Simulation summary

Calculations on beta-CuPd with GGA-PBEsol yield a density of states within about 0.2 eV of the Fermi level of 0.686 states/eV per atom, a mean Fermi velocity of 3.714 10⁵ m/s, a shear modulus (Hill average) of 53.25 GPa, a Young's modulus (Hill average) of 145.8 GPa, an elastic constant C11 of 209.3 GPa and an elastic constant C12 of 174.2 GPa.
Calculations on CdSb2O6 [P-31m] with GGA-PBEsol yield a mean electron mass of 0.23 m_e.